Bi1 Ge2 Sb3 Te8 (Pm) / r2SCAN+rVV10 / electron band mass 0.18 m_e
C4 N3 Na4 P1 (Fmm2) / r2SCAN meta-GGA / electron band mass 1.58 m_e
Ge1 I2 La2 (P-3m1), two-dimensional structure, 3 ML / r2SCAN+D3(BJ) / electron band mass 0.31 m_e
Hg3 S1 Te2 (C2) / GGA-PBEsol / electron band mass 0.59 m_e